With r²SCAN (on a learned potential's structures, which DFT didn't relax again where its forces were small, with any size correction from that potential's own relaxations), we obtain for ZnBeF$_{4}$ (Cmcm) (ion: Zn, by: vacancy, directions: 1) a migration barrier for Zn by vacancies of 0.59 eV.